First-principles data

formula, symmetry, case, functional, remark, result
Ti₃Pt₄Sb₄, I4̄2m, electron transport, r2SCAN+SOC, "The undoped crystal's own electrons and holes change the coefficient by 10 μV/K or more up to 10¹⁹ per cm³ at 900 K, and the second set's often at heavier doping and lower temperature too. Those values hang on the gap, and on giving electrons and holes the same relaxation time. HSE06 gives these bands a gap of 1.37 eV", "highest power factor over relaxation time (with a coefficient of at least 100 microvolt per K, 300 K) 5.1 ×10¹⁰ W/(m K² s)"
BiInF₆, R3̄, electron transport, r2SCAN+SOC, -, highest power factor over relaxation time (300 K) 16 ×10¹⁰ W/(m K² s); highest power factor over relaxation time (600 K) 33 ×10¹⁰ W/(m K² s); highest power factor over relaxation time (900 K) 38 ×10¹⁰ W/(m K² s)
rock-salt CdS, Fm3̄m, hole transport, HSE06+SOC, -, highest power factor over relaxation time (300 K) 130 ×10¹⁰ W/(m K² s); highest power factor over relaxation time (600 K) 230 ×10¹⁰ W/(m K² s); highest power factor over relaxation time (900 K) 290 ×10¹⁰ W/(m K² s)
C₆H₆CdN₄O₄, P1̄, electron transport, HSE06+SOC, "The electrons are so heavy that they may hop rather than move in bands, which the calculation assumes", highest power factor over relaxation time (300 K) 4.9 ×10¹⁰ W/(m K² s); highest power factor over relaxation time (600 K) 4.0 ×10¹⁰ W/(m K² s); highest power factor over relaxation time (900 K) 4.4 ×10¹⁰ W/(m K² s)